Calculated properties

With PBEsol, we obtain for a Co2Pt3Cu(110) slab (#123) (slab thickness = 7.6 Å) a magnetic moment of 0.83 μB per atom.
With HISS, we obtain for Mg2V3O8 (C2/m) a magnetic moment of 0.08 μB per atom.
With r2SCAN, we obtain for a NaLiCuF6(11-20) slab (#149) (slab thickness = 5.0 Å) a magnetic moment of 0.11 μB per atom.
Calculations on the (110) surface of Ca2Cr3O8 (C2/m) (10.2 Å film) with PBEsol yield a magnetic moment of 0.46 μB per atom.
Calculations on a TaCrN(10-10) slab (#157) (slab thickness = 8.7 Å) with PBEsol yield a magnetic moment of 0.11 μB per atom.
Calculations on Mn2Ge (#69) with r2SCAN yield a magnetic moment of 2.31 μB per atom.
With optB88-vdW, we obtain for a CrCo5(010) slab (#8) (slab thickness = 4.9 Å) (remark: doubtful) a magnetic moment of 1.10 μB per atom.
With WC, we obtain for EuIrPt (#74) a magnetic moment of 2.21 μB per atom.